(100) BaSrTiO4 surface in I4mm, thickness t = 5.9 Å | rigid-ion Morse (force field) | surface energy σ 1.10 J m⁻²
PtCu2 in I4/mmm, (100) surface, 6.9 Å film | PBEsol | work function Φ 4.69 eV
Nb2O5 in Pbam, N substituting for O (site 3 of 3), 1 in 20 | PBEsol | calculated widest band gap in the vicinity of the Fermi level 1.225 eV | calculated energy separation between the highest filled and lowest empty states 0.815 eV [measured: undoped Nb2O5 (U3O8 type): band gap = 3.3 eV]
Hf3ZrN4 in Pm-3m | WC (remark: doubtful: it includes the strain energy of another functional's geometry) | mixing energy relative to ZrN and HfN in the Fm-3m structure -1.773 meV atom⁻¹
cesium oxide (Cs2O) in R-3m, (11-20) facet, thickness t = 8.5 Å | PET-OMat-S+D3(BJ) (machine-learned potential) | surface energy σ 0.25 J m⁻²
Ge3Si3N8 in R-3m, neutral V_Si (4-fold site), 28-atom supercell, referenced to the pure elements | LDA (remark: doubtful: it includes the strain energy of another functional's geometry) | formation energy E_f 10.49 eV
6R-tantalum disulfide in R3m, 2D sheet, 2 layers thick | r²SCAN+D3(BJ)-ATM+SOC | DOS within ~0.2 eV of EF 0.560 states/eV per atom
CoNiGeSi in P21 | PET-OMat-S (machine-learned potential) | V/N 11.9 Å³/atom
(10-10) YSc2N3 surface in P-3m1, thickness t = 11.3 Å | PBE | calculated bandgap energy 0.00 eV
(001) pyrite-type tin dioxide surface in Pa-3, thickness t = 5.1 Å | PBE (remark: doubtful: it includes the strain energy of another functional's geometry) | surface energy σ 1.37 J m⁻²
In2NbVO6 in R-3 | PBEsol | formation energy -1.93 eV per atom
WGeSi in I4mm, (110) surface, 9.2 Å film | PBE | work function Φ 4.34 eV
(110) zinc-blende boron phosphide surface, thickness t = 19.2 Å | HSE06 | ionization potential 5.93 eV
(11-20) Ti2InC MAX phase surface, thickness t = 4.7 Å | PBEsol | work function Φ 3.84 eV
Al6P5As in Pmm2, neutral H_i, 24-atom supercell | PBE (remark: doubtful) | net μ_spin per cell 0.111 Bohr magnetons | largest local magnetic moment (spin contribution) 0.011 Bohr magnetons
(11-20) MoRu surface in P-6m2, thickness t = 9.6 Å | PBE | work function Φ 4.33 eV
Ir2PdNiGe4 in Pm | PBE | DOS within ~0.4 eV of EF 0.280 states/eV per atom
GaAl2As3 in I-4m2, (100) surface, 10.0 Å film | HSE06@PBE | calculated smallest direct gap 1.920 eV
aluminum tantalate (AlTaO4) in C2/c, (010) facet, thickness t = 10.0 Å | PBE | EA 3.81 eV
In2GaAlAsP3 in Pmm2 | PBE | V/N 24.2 Å³/atom
TiWBSe in P-6m2, Cl_Se (next to 6 W), site fraction 1/8 | PBEsol | DOS within ~0.4 eV of EF 0.433 states/eV per atom
(100) SiGe surface in Iba2, H-terminated 13.5 Å slab | revPBE (remark: doubtful: it includes the strain energy of another functional's geometry) | surface energy referenced to the bulk and molecular H2 0.218 J m⁻²
silver (Ag), (0001)-oriented film, approximately 7 Å thick, with Au on the outermost Ag sites | RPBE | work function Φ 4.93 eV
(0001) beta-silicon nitride surface, thickness t = 4.4 Å | AM05 | EA 4.55 eV [measured: Si3N4 (amorphous): electron affinity = 2.1 eV]